Relaxed structures from a DFT study of the As vacancy at the As core of the Frank partial of vacancy type in GaAs (F-43m)

They can include metastable forms and reference structures, such as a clean host or a free molecule. Learned potentials proposed many of the starting structures, and made any amorphous part.

The defect in the dipole's cell (As307Ga308, charge +1), relaxed in r2SCAN:
615
Lattice="21.3215 -21.2769 -1.8854 20.0624 21.2769 1.9412 0 0 16.0337" pbc="T T T"
Ga 10.276 -3.605 -0.061
Ga 26.266 -11.036 0.049
As 26.283 -8.582 0.046
Ga 28.538 -7.634 0.028
Ga 7.863 -6.608 0.041
As 28.521 -5.224 0.034
Ga 24.018 -4.541 0.048
As 7.91 -4.131 0.03
Ga 30.567 -3.901 0.048
Ga 3.349 -2.951 0.03
As 24.12 -2.107 0.045
Ga 29.565 -1.71 0.038
Ga 26.385 -1.227 0.031
Ga 12.65 -0.641 -0.033
As 3.49 -0.466 0.038
As 19.087 -18.345 0.091
Ga 21.468 -17.577 0.093
As 21.557 -15.115 0.075
Ga 23.907 -14.33 0.068
Ga 16.93 -14.09 0.077
As 23.949 -11.87 0.059
As 16.988 -11.621 0.069
Ga 19.335 -10.942 0.067
Ga 12.426 -10.371 0.073
As 19.376 -8.493 0.062
As 12.442 -7.908 0.08
Ga 21.698 -7.751 0.057
As 33.076 -7.524 0.06
Ga 14.803 -7.33 0.066
Ga 35.271 -6.303 0.07
As 21.717 -5.306 0.054
As 14.837 -4.878 0.074
Ga 17.203 -4.329 0.055
As 35.28 -3.767 0.061
Ga 37.634 -2.868 0.062
As 17.277 -1.914 0.067
Ga 19.589 -1.169 0.06
As 37.703 -0.367 0.051
As 11.989 3.611 1.907
As 9.554 9.896 1.949
Ga 29.68 -10.655 2.045
As 29.759 -8.192 2.049
As 25.157 -5.316 2.049
As 11.338 -4.399 2.045
Ga 27.42 -4.399 2.037
Ga 13.713 -3.916 2.049
As 4.521 -3.807 2.032
Ga 6.914 -3.102 2.043
As 27.746 -1.968 2.037
Ga 16.096 -1.049 2.015
As 7.195 -0.573 2.043
As 34.064 -0.319 2.044
Ga 4.8 0.337 2.017
Ga 31.879 0.992 2.032
As 23.008 1.182 2.045
Ga 25.316 1.959 2.036
As 4.906 2.834 2
As 32.152 3.481 2.023
Ga 7.27 3.668 2.021
Ga 34.534 4.037 2.024
As 25.313 4.367 2.028
Ga 27.655 4.944 2.023
Ga 14.029 5.044 2.027
Ga 20.844 5.301 2.043
As 7.274 6.198 1.963
As 34.638 6.529 2.012
Ga 9.467 7.402 1.968
As 27.725 7.38 2.008
As 14.002 7.469 1.974
As 20.842 7.738 2.003
Ga 30.101 7.889 2.009
Ga 16.256 8.486 1.992
Ga 23.158 8.487 2.005
As 30.122 10.352 2
As 16.275 10.944 1.971
As 23.186 10.931 1.988
Ga 11.685 11.251 1.962
Ga 25.526 11.623 1.991
Ga 18.583 11.826 1.98
As 25.562 14.073 1.977
As 18.623 14.289 1.966
Ga 20.965 15.093 1.973
As 21.039 17.556 1.962
As 22.651 -18.403 2.104
Ga 17.922 -17.489 2.095
As 25.076 -15.136 2.081
As 18.044 -15.007 2.081
Ga 20.402 -14.273 2.081
Ga 27.405 -14.27 2.077
As 20.465 -11.81 2.07
As 27.449 -11.779 2.062
As 13.539 -11.311 2.066
Ga 22.799 -11.04 2.066
Ga 15.889 -10.692 2.069
As 22.836 -8.584 2.059
As 15.918 -8.235 2.064
Ga 25.146 -7.765 2.052
Ga 18.27 -7.611 2.064
As 8.971 -7.511 2.053
Ga 11.32 -6.904 2.053
Ga 31.897 -6.824 2.057
As 18.302 -5.175 2.064
Ga 20.618 -4.449 2.057
As 31.897 -4.311 2.052
Ga 34.056 -2.959 2.056
As 20.704 -2.013 2.059
As 13.657 -1.451 2.088
Ga 23.012 -1.245 2.051
Ga 38.941 0.449 2.052
As 16.173 1.334 2.135
Ga 18.473 2.09 2.069
As 18.555 4.512 2.058
As 10.743 6.588 3.885
As 19.96 20.871 3.948
As 12.448 -7.893 4.03
Ga 28.517 -7.601 4.047
As 28.508 -5.201 4.049
As 14.833 -4.851 4.043
Ga 3.353 -2.944 4.024
As 17.235 -1.875 4.044
Ga 29.564 -1.709 4.022
Ga 19.559 -1.164 4.044
Ga 26.39 -1.233 4.05
As 3.5 -0.459 3.998
Ga 1.151 0.399 3.994
As 30.54 0.497 4.04
Ga 35.354 0.507 4.039
As 26.416 1.149 4.047
Ga 21.871 2.021 4.04
As 8.507 2.826 4.021
As 35.606 3.046 4.033
Ga 3.708 3.668 3.999
As 28.741 4.128 4.044
As 21.934 4.455 4.045
Ga 31.126 4.492 4.039
Ga 17.327 5.217 4.043
Ga 24.239 5.203 4.049
As 31.206 6.955 4.018
Ga 33.567 7.5 4.018
As 24.278 7.636 4.007
As 17.384 7.676 3.998
Ga 12.805 8.07 3.981
Ga 26.616 8.302 3.992
Ga 19.69 8.539 4.002
As 12.87 10.558 3.958
As 26.649 10.741 3.989
As 19.728 10.998 3.985
Ga 29.021 11.294 4.001
Ga 15.094 11.695 3.972
Ga 22.06 11.789 3.988
As 15.136 14.191 3.958
As 22.119 14.252 3.977
Ga 24.476 14.991 3.984
Ga 17.451 15.1 3.965
As 17.495 17.576 3.954
Ga 19.862 18.391 3.959
As 19.089 -18.344 4.104
Ga 21.47 -17.58 4.111
As 21.554 -15.116 4.091
Ga 23.902 -14.333 4.091
Ga 16.929 -14.095 4.081
As 23.943 -11.871 4.075
As 16.989 -11.626 4.069
Ga 26.255 -11.031 4.069
Ga 19.336 -10.943 4.072
Ga 12.434 -10.356 4.053
As 26.275 -8.576 4.062
As 19.378 -8.494 4.065
Ga 21.701 -7.751 4.063
As 33.077 -7.513 4.058
Ga 14.805 -7.306 4.052
Ga 7.9 -6.54 4.056
Ga 35.272 -6.296 4.068
As 21.719 -5.306 4.059
Ga 24.021 -4.543 4.054
Ga 17.196 -4.292 4.058
As 7.989 -4.039 4.062
Ga 30.566 -3.899 4.053
As 35.28 -3.762 4.057
Ga 10.369 -3.419 4.132
Ga 37.634 -2.864 4.067
As 24.123 -2.11 4.054
As 37.704 -0.364 4.055
Ga 8.367 0.25 4.138
As 19.568 1.265 4.074
Ga 14.748 1.8 4.134
As 15.052 4.26 4.074
Ga 13.051 -0.155 4.213
Ga 10.769 3.99 4.203
As 10.578 -0.925 4.749
Ga 28.626 1.835 4.799
Ga 9.509 7.386 5.863
As 9.558 9.897 5.905
Ga 11.681 11.264 5.944
Ga 29.687 -10.66 6.02
As 15.914 -8.249 6.047
As 29.762 -8.192 6.04
Ga 11.356 -7.024 6.05
As 11.42 -4.581 6.028
As 4.491 -3.814 6.032
Ga 6.857 -3.092 6.043
As 6.969 -0.555 6.034
Ga 4.679 0.365 6.017
Ga 31.938 0.87 6.041
As 22.958 1.17 6.042
Ga 25.238 1.915 6.038
As 4.915 2.85 6.004
As 32.15 3.417 6.03
Ga 7.307 3.684 6.024
Ga 34.519 4.027 6.034
As 25.357 4.347 6.031
Ga 27.682 5.076 6.026
Ga 20.805 5.299 6.034
As 7.292 6.21 5.957
As 34.636 6.521 6.024
As 13.996 7.443 5.987
As 27.712 7.476 6.013
As 20.854 7.739 6.001
Ga 30.106 7.909 6.015
Ga 16.239 8.476 5.993
Ga 23.171 8.5 6.004
As 30.132 10.368 6.004
As 16.275 10.94 5.977
As 23.2 10.946 5.992
Ga 25.548 11.632 5.996
Ga 18.582 11.825 5.983
As 25.598 14.097 5.987
As 18.624 14.29 5.97
Ga 20.966 15.095 5.975
As 21.043 17.56 5.962
As 22.67 -18.401 6.119
Ga 17.916 -17.487 6.103
As 25.096 -15.136 6.097
As 18.038 -15.004 6.09
Ga 20.395 -14.271 6.09
Ga 27.438 -14.282 6.09
As 20.461 -11.808 6.079
As 27.457 -11.785 6.072
As 13.528 -11.29 6.069
Ga 22.794 -11.035 6.077
Ga 15.887 -10.7 6.065
As 22.834 -8.579 6.069
Ga 25.143 -7.758 6.065
Ga 18.264 -7.616 6.063
As 8.979 -7.527 6.052
Ga 31.895 -6.817 6.057
As 25.157 -5.31 6.061
As 18.295 -5.182 6.056
Ga 20.611 -4.455 6.06
Ga 27.421 -4.392 6.058
As 31.895 -4.301 6.059
Ga 13.759 -3.964 6.067
Ga 34.071 -2.973 6.062
As 20.676 -2.022 6.053
As 27.767 -1.963 6.052
As 13.891 -1.529 6.109
Ga 22.99 -1.257 6.051
Ga 16.246 -1.052 6.128
As 34.125 -0.349 6.052
Ga 38.95 0.449 6.06
As 16.123 1.343 6.141
Ga 18.432 2.102 6.079
As 18.503 4.522 6.059
Ga 13.881 5.001 6.073
As 12.026 3.413 6.211
As 10.419 -1.092 7.287
Ga 28.627 1.836 7.271
Ga 10.288 -3.544 7.925
Ga 8.347 0.257 7.94
As 10.678 6.833 7.901
Ga 7.871 -6.595 8.05
As 14.857 -4.941 8.043
As 7.927 -4.117 8.027
Ga 3.357 -2.941 8.038
Ga 26.39 -1.23 8.044
As 3.503 -0.456 8.043
Ga 1.156 0.402 8.029
As 30.538 0.498 8.04
As 19.61 1.249 8.046
As 26.418 1.152 8.031
As 8.556 2.859 8.028
As 35.603 3.043 8.04
Ga 3.74 3.667 8.015
As 28.743 4.133 8.011
As 21.932 4.455 8.029
Ga 31.128 4.493 8.018
Ga 24.236 5.203 8.011
As 31.206 6.956 8.017
Ga 33.563 7.515 8.021
As 24.271 7.636 8.013
As 17.448 7.763 7.994
Ga 12.815 8.153 7.965
Ga 26.611 8.297 8.031
Ga 19.741 8.582 7.999
As 12.87 10.617 7.956
As 26.642 10.735 8.01
As 19.751 11.029 7.988
Ga 29.012 11.286 8.004
Ga 15.103 11.725 7.971
Ga 22.077 11.805 7.993
As 15.14 14.215 7.963
As 22.121 14.261 7.981
Ga 24.472 14.991 7.983
Ga 17.459 15.113 7.97
As 17.502 17.587 7.959
Ga 19.874 18.4 7.965
As 19.987 20.879 7.954
As 19.084 -18.343 8.109
Ga 21.465 -17.576 8.111
As 21.552 -15.113 8.095
Ga 23.901 -14.327 8.091
Ga 16.927 -14.087 8.091
As 23.944 -11.866 8.081
As 16.985 -11.618 8.077
Ga 26.259 -11.025 8.073
Ga 19.333 -10.941 8.08
Ga 12.422 -10.368 8.081
As 26.28 -8.573 8.07
As 19.373 -8.492 8.07
As 12.44 -7.906 8.079
Ga 21.696 -7.75 8.071
Ga 28.533 -7.62 8.06
As 33.073 -7.492 8.069
Ga 14.814 -7.37 8.055
Ga 35.273 -6.287 8.08
As 21.716 -5.306 8.065
As 28.516 -5.214 8.061
Ga 24.018 -4.541 8.063
Ga 17.211 -4.345 8.077
Ga 30.568 -3.902 8.069
As 35.281 -3.757 8.075
Ga 37.636 -2.862 8.076
As 24.122 -2.108 8.053
As 17.303 -1.937 8.113
Ga 29.566 -1.71 8.058
Ga 19.605 -1.179 8.085
Ga 12.743 -0.604 8.085
As 37.704 -0.363 8.067
Ga 35.353 0.506 8.064
Ga 21.899 2.02 8.054
Ga 10.719 4.315 8.098
As 15.115 4.482 8.113
Ga 17.386 5.334 8.069
Ga 15.018 2.081 8.214
As 12.648 1.724 8.849
Ga 9.46 7.536 9.864
As 9.527 9.995 9.934
As 11.32 -4.442 10.04
As 4.505 -3.82 10.041
Ga 6.894 -3.144 10.035
As 13.745 -1.739 10.046
As 7.171 -0.631 10.007
Ga 4.804 0.331 10.026
Ga 25.331 1.959 10.048
As 4.959 2.831 10.029
As 32.15 3.481 10.04
Ga 7.364 3.634 10.029
Ga 34.532 4.037 10.041
As 25.318 4.368 10.031
As 18.561 4.518 10.041
Ga 27.659 4.944 10.033
Ga 20.848 5.309 10.034
As 7.327 6.196 9.982
As 34.636 6.529 10.027
As 27.724 7.38 10.02
As 14.09 7.628 9.966
As 20.851 7.747 10.015
Ga 30.1 7.887 10.022
Ga 23.166 8.493 10.017
Ga 16.336 8.569 9.991
As 30.119 10.349 10.01
As 23.192 10.938 10.002
As 16.306 11.008 9.981
Ga 11.684 11.295 9.952
Ga 25.531 11.63 10.004
Ga 18.612 11.86 9.988
As 25.57 14.081 9.99
As 18.638 14.316 9.977
Ga 20.978 15.109 9.983
As 21.048 17.569 9.973
As 22.654 -18.406 10.116
Ga 17.917 -17.486 10.111
As 25.085 -15.141 10.092
As 18.038 -15.002 10.098
Ga 20.396 -14.27 10.098
Ga 27.419 -14.277 10.067
As 20.46 -11.807 10.087
As 27.451 -11.783 10.078
As 13.534 -11.313 10.077
Ga 22.794 -11.036 10.084
Ga 15.888 -10.702 10.084
Ga 29.68 -10.655 10.071
As 22.832 -8.58 10.077
As 15.917 -8.251 10.077
As 29.761 -8.192 10.077
Ga 25.142 -7.759 10.074
Ga 18.27 -7.63 10.081
As 8.955 -7.537 10.061
Ga 11.304 -6.933 10.057
Ga 31.898 -6.823 10.081
As 25.154 -5.311 10.07
As 18.312 -5.199 10.079
Ga 20.624 -4.459 10.074
Ga 27.421 -4.399 10.067
As 31.896 -4.31 10.075
Ga 13.737 -4.13 10.051
Ga 34.057 -2.959 10.075
As 20.728 -2.025 10.075
As 27.747 -1.967 10.06
Ga 23.03 -1.249 10.067
Ga 16.124 -1.103 10.083
As 34.063 -0.319 10.062
Ga 38.941 0.451 10.068
Ga 31.876 0.992 10.05
As 23.03 1.179 10.052
As 16.315 1.285 10.081
Ga 18.573 2.092 10.064
Ga 13.995 5.237 10.134
As 11.576 4.724 10.586
As 12.824 1.454 11.326
As 10.832 6.832 11.749
Ga 12.88 8.236 11.944
As 12.442 -7.912 12.043
Ga 3.346 -2.954 12.038
Ga 29.565 -1.711 12.045
As 3.49 -0.47 12.003
Ga 1.147 0.397 12.008
Ga 15.116 2.102 11.991
As 35.602 3.046 12.05
Ga 3.715 3.66 12.003
As 21.953 4.455 12.036
Ga 17.48 5.345 12.047
As 31.201 6.953 12.033
Ga 33.563 7.499 12.032
As 24.277 7.634 12.022
As 17.442 7.772 12.015
Ga 26.614 8.295 12.006
Ga 19.742 8.588 12.023
As 12.888 10.67 11.967
As 26.641 10.73 12.003
As 19.749 11.034 12
Ga 29.013 11.276 12.012
Ga 15.126 11.747 11.984
Ga 22.076 11.804 12.004
As 15.146 14.226 11.974
As 22.12 14.26 11.991
Ga 24.472 14.983 11.996
Ga 17.463 15.118 11.98
As 17.5 17.588 11.969
Ga 19.868 18.397 11.972
As 19.963 20.875 11.959
As 19.086 -18.345 12.117
Ga 21.466 -17.58 12.12
As 21.553 -15.116 12.103
Ga 23.903 -14.333 12.097
Ga 16.925 -14.092 12.101
As 23.943 -11.871 12.089
As 16.983 -11.623 12.093
Ga 26.257 -11.032 12.081
Ga 19.332 -10.947 12.092
Ga 12.428 -10.37 12.068
As 26.277 -8.577 12.079
As 19.375 -8.5 12.087
Ga 21.698 -7.753 12.083
Ga 28.526 -7.616 12.082
As 33.078 -7.515 12.086
Ga 14.811 -7.364 12.091
Ga 7.855 -6.617 12.068
Ga 35.275 -6.295 12.093
As 21.719 -5.309 12.081
As 28.512 -5.212 12.077
As 14.846 -4.926 12.086
Ga 24.02 -4.542 12.076
Ga 17.205 -4.343 12.078
As 7.898 -4.142 12.066
Ga 30.566 -3.903 12.079
As 35.282 -3.762 12.078
Ga 37.636 -2.864 12.086
As 24.128 -2.109 12.078
As 17.285 -1.928 12.062
Ga 19.599 -1.177 12.064
Ga 26.393 -1.23 12.07
Ga 12.714 -0.832 12.075
As 37.704 -0.364 12.071
Ga 8.225 0.116 12.136
As 30.537 0.496 12.059
Ga 35.353 0.507 12.057
As 26.411 1.152 12.072
As 19.627 1.252 12.077
Ga 21.917 2.021 12.055
As 8.554 2.609 12.06
As 28.736 4.126 12.06
As 15.218 4.486 12.067
Ga 31.121 4.491 12.055
Ga 24.252 5.203 12.052
Ga 10.268 -3.627 12.155
Ga 11.059 2.928 12.158
As 10.35 -1.199 12.787
Ga 28.623 1.835 12.821
As 7.297 6.152 13.935
Ga 9.516 7.295 13.877
As 9.591 9.832 13.896
Ga 29.727 -10.742 14.049
Ga 4.641 0.342 14.034
As 4.912 2.825 14.002
As 32.146 3.418 14.048
Ga 7.315 3.618 14.006
As 25.35 4.348 14.049
As 18.588 4.528 14.047
Ga 27.677 5.073 14.044
Ga 20.872 5.302 14.042
As 34.633 6.522 14.041
As 13.98 7.492 13.986
As 27.707 7.472 14.031
As 20.862 7.742 14.025
Ga 30.101 7.902 14.032
Ga 16.251 8.495 14.014
Ga 23.174 8.493 14.026
As 30.124 10.359 14.021
As 23.189 10.934 14.012
As 16.275 10.956 13.995
Ga 11.689 11.26 13.977
Ga 25.532 11.602 14.014
Ga 18.587 11.833 14.002
As 25.559 14.055 14.005
As 18.622 14.296 13.988
Ga 20.964 15.094 13.992
As 21.037 17.557 13.979
As 22.66 -18.406 14.126
Ga 17.917 -17.487 14.119
As 25.097 -15.142 14.098
As 18.039 -15.004 14.107
Ga 20.396 -14.272 14.106
Ga 27.442 -14.293 14.08
As 20.461 -11.81 14.097
As 27.466 -11.801 14.074
As 13.526 -11.292 14.09
Ga 22.794 -11.038 14.092
Ga 15.884 -10.702 14.1
As 22.834 -8.581 14.087
As 15.912 -8.25 14.1
As 29.783 -8.252 14.061
Ga 25.142 -7.76 14.082
Ga 18.265 -7.626 14.09
As 8.968 -7.546 14.074
Ga 11.354 -7.071 14.077
Ga 31.898 -6.835 14.087
As 25.157 -5.311 14.08
As 18.299 -5.194 14.087
As 11.41 -4.638 14.069
Ga 20.613 -4.459 14.084
Ga 27.42 -4.391 14.077
As 31.899 -4.315 14.082
Ga 13.753 -4.014 14.091
As 4.462 -3.839 14.053
Ga 6.827 -3.158 14.069
Ga 34.072 -2.978 14.084
As 20.687 -2.026 14.082
As 27.763 -1.962 14.074
As 13.88 -1.558 14.084
Ga 22.997 -1.255 14.076
Ga 16.248 -1.068 14.076
As 6.907 -0.627 14.076
As 34.124 -0.352 14.07
Ga 38.948 0.447 14.077
Ga 31.937 0.871 14.059
As 22.955 1.172 14.078
As 16.18 1.334 14.051
Ga 25.235 1.917 14.067
Ga 18.494 2.105 14.059
Ga 34.516 4.028 14.052
Ga 14.065 5.062 14.099
As 12.053 3.538 14.356
As 10.338 -1.167 15.313
Ga 28.625 1.838 15.295
Ga 8.282 0.231 15.962
Ga 1.146 0.397 16.049
As 8.474 2.848 16.045
Ga 3.724 3.662 16.011
As 28.738 4.135 16.032
Ga 31.125 4.493 16.038
Ga 24.238 5.198 16.039
As 10.64 6.788 15.96
As 31.203 6.957 16.036
Ga 33.562 7.514 16.04
As 24.269 7.629 16.037
As 17.45 7.788 16.02
Ga 12.806 8.107 16.002
Ga 19.747 8.596 16.023
As 12.863 10.582 15.989
As 26.635 10.724 16.031
As 19.748 11.035 16.009
Ga 29.006 11.271 16.026
Ga 15.096 11.706 15.998
Ga 22.073 11.8 16.014
As 15.137 14.2 15.986
As 22.107 14.252 16.001
Ga 24.455 14.969 16.003
Ga 17.455 15.104 15.992
As 17.5 17.581 15.98
Ga 19.872 18.394 15.985
As 19.985 20.874 15.971
As 30.538 0.497 16.058
Ga 35.354 0.505 16.081
As 26.416 1.155 16.057
As 19.566 1.259 16.086
As 12.761 1.92 16.148
Ga 21.87 2.02 16.085
Ga 15.212 2.151 16.121
As 35.604 3.043 16.056
Ga 10.553 4.327 16.105
As 15.312 4.528 16.083
As 21.934 4.453 16.065
Ga 17.551 5.376 16.064
Ga 26.608 8.289 16.053
